We ran r2SCAN+U on the copper interstitial (Cu_i) in CeGe4Mn2O12 [#125] (remark: may include the filling of a band) and found that its E_bind (single Cu interstitial) is -0.79 eV.